[BEEF-vdW on rescaled rev-vdW-DF2 geometries] In in place of one Si atom 0.4 Å below the Si-terminated TaSi2(10-12) surface (remark: the same calculation in rev-vdW-DF2 missed its lab check on pure metals): reaction energy of In-for-Si substitution by InH₃ gas, with 3/2 H₂(g) and solid Si as by-products = -1.81 eV, segregation energy ΔE_seg referenced to a like site 4.2 Å beneath the surface (negative values favour this site) = -2.00 eV
[r2SCAN-D4//ωB97X-D3(BJ)] gas-phase dissociation Mo(NtBu)H → Mo(NtBu) + H (remark: not checked against measurements; a ground state's spin is unsure): bond dissociation energy D_0 = 3.37 eV
[B3LYP-D4/C-PCM] the first intermediate in the aqueous cleavage of the Hf-O bond of Hf(OH)3-OAl(OH)2(H2O) (a cluster model of doped or mixed HfO2) by HF2⁻, 3 further explicit waters, etchant at 1 mol/L, a path on which the metal first binds the new group; at this point: with the bond whole and a new group other than water on the metal: internuclear distance of the scissile Hf–O bond to the leaving group = 2.228 angstrom, interatomic distance between Hf and F in the new bond = 1.995 angstrom, bond angle between the newly attached and departing groups = 90 deg
[rev-vdW-DF2 on r2SCAN+rVV10 geometries] FSG (SiOF) with 7 at.% F (modeled as Si₃₆F₈O₆₈), one Cl2 molecule, most stable location in one simulation box, center-to-nearest-atom distance in undisturbed glass: 2.92 Å, shortest contact: Cl···O 3.16 Å (remark: not checked against measurements; the glass is a bond-switching model): energy of solution from the gas phase (negative if energetically favourable) = -0.47 eV
[HSE06 ΔSCF on r2SCAN+rVV10 geometries] bare alpha-Al₂O₃ (0001), surface O atom (bonded to 5 Al; 2.2 Å below the adsorbate-free surface's top heavy atom; one of 2 alike) beside reacted AlMe3 (split into CH3Al (on O) and 2 × CH3 (on Al)), adsorbate coverage of 0.73 per nm² (remark: its lab check passed, but had no case like this; other products may be lower): O 1s XPS peak position on a binding-energy scale zeroed at the adsorbate-free surface's vacuum level and calibrated with one measured line = 535.63 eV, O 1s binding energy shift relative to the substrate peak = 0.39 eV
[HSE06 on r2SCAN+rVV10 geometries] free-standing HfO₂ slab (parent phase: polar orthorhombic Pca21, orientation: (100), cation layers: 6), c is the polar axis, 3 O exchanged for 2 N, 1× per 25 Å² on each surface (remark: not checked against measurements; the k-mesh can miss a band edge): VBM depth below the mean vacuum level of the two faces = 6.81 eV, EA (average of both surfaces) = 2.64 eV, calculated E_g (counting any surface states) = 4.18 eV
[B2GP-PLYP-D3(BJ)//ωB97X-D3(BJ)] the gas-phase ion-pair formation e⁻ + PbOCl2 → PbCl2⁺ + O⁻ + e⁻ (remark: not checked against measurements): thermochemical reaction threshold ΔE(0 K) = 9.42 eV
[ωB97M(2)//PBE0-D3(BJ)] gas-phase reaction GeBr2 → GeBr + Br: enthalpy of bond dissociation at 298 K = 332.6 kJ mol⁻¹